Computed values

OsSbP [Pmn21] was studied in mTASK, where its harmonic average of the effective mass of holes over crystal directions equals 0.784 m_0.